PBEsol gives the band of the Si-O stretch of O bonded to Hf and Si (mixed with the Si-O stretch of OH bonded to Si; the lower in wavenumber of 2 such; one mode per cell) at the reacting site before the step (O)2Hf(NEtMe)2* + H2O → (O)2Hf(NEtMe)(OH)* + HNEtMe (earlier: Hf(NEtMe)4 binds at O-H and loses NEtMe as HNEtMe, then the grafted group loses NEtMe as HNEtMe to another O-H) on amorphous SiO2 with 4.1 OH/nm² (1.5 nm² surface cell) (remark: one small patch, and a learned potential made the glass) a mean length of the bonds involved in the stretch of 1.609 Å.